DFT results

Crystal, Symmetry, System, Functional, Computed energy gap [eV]
AgIn, P-6m2, "(11-20) surface, 6.4 Å film", DFT (PBEsol), 0.00